DFT results

compound  symmetry  system  method  remark  result
GeSi7  R-3m  germanium-site nitrogen (N(Ge)), biaxial ε_∥ = +0.8% in (0001) ({111} in cubic indices), 1/4 substitution  PBEsol  -  mean density of states in a window of roughly ±0.4 eV centred on E_F 0.442 states/eV per atom
Sn2SSe3  Pmn21  sheet, 1 layer  rev-vdW-DF2  doubtful  electron affinity 5.45 eV
SnPdScLi (110) surface  F-43m  4.6 Å thin film  r2SCAN  -  mean nearest-neighbour distance 2.616 Å; distance between the top and bottom atomic planes of the slab 5.066 Å; shortest nearest-neighbor distance 2.497 Å
In2Ga6AsPBi6  Imm2  -  PBEsol  -  volume 30.3 Å^3/atom
Rh7Mo  Fm-3m  neutral missing rhodium atom (V(Rh)) (next to 2 Mo and 10 Rh), supercell of 32 atoms  r2SCAN  -  mean density of states in a window of roughly ±0.4 eV centred on E_F 1.110 states/eV per atom
YBiO2Se  Cmcm  -  r2SCAN  -  formation energy from the elements -2.21 eV per atom
LaHfGe3  P63/mmc  (11-20) surface, 12.8 Å film  r2SCAN  -  surface energy σ 1.34 J/m²
Au4Nb (101) surface  I4/mmm  8.6 Å thin film  SOGGA  -  work function 4.80 eV
SnAt2  P63mc  -  TASK  -  electron effective mass m* 0.26 m0
Au4Y3Si4  Immm  neutral gold-on-silicon antisite defect (Au(Si)) (3-fold site), 33-atom cell, chemical potentials of the pure elements  HSE06  doubtful: it includes the strain energy of another functional's geometry  formation energy E_f 1.05 eV
FeLaSi2  R-3m  -  PBEsol  -  mean density of states in a window of roughly ±0.2 eV centred on E_F 0.792 states/eV per atom; average electron speed at the Fermi level 3.311 10⁵ m/s
BaScIrO6  P312  (11-20) surface, 5.3 Å film  r2SCAN  -  maximum local spin moment 0.000 μ_B